Calculated properties

Al4 As3 P1 in P4̄3m | B3LYP | calculated band gap: 2.94 eV
Al2 B1 La1 O6 in R32 | DFT-HSE06 | calculated direct gap Eg,dir: 4.727 eV
As1 B1 Ga1 Sb1 in Pmm2 | WC (remark: doubtful) | density of states N(E) averaged over approximately EF ± 0.2 eV: 0.062 states/eV per atom
Al1 In3 Sb4 in R3m | DFT-PBE | average volume per atom: 35.2 Å^3/atom
O4 Ti1 V1, isolated sheet, +0.75% uniaxial strain in its plane, at right angles to a shortest lattice vector | DFT-PBEsol | E_vac − EF: 6.25 eV
Ge2 N4 Zr1 in R3m, +1.5% uniaxial strain along [0001] | DFT-PBEsol | average lateral strain: -0.370 %
As1 Ga5 Sb4 in Imm2 | DFT-PBE | calculated band gap: 0.00 eV [lab value: GaAs0.2Sb0.8 (alloy, F-43m): band gap 0.68 eV (polycrystal, 300 K, optical)]
O4 Se1 Te1 Y4 in C2/m | DFT-PBEsol (remark: doubtful: it includes the strain energy of another functional's geometry) | E_form: -3.11 eV/atom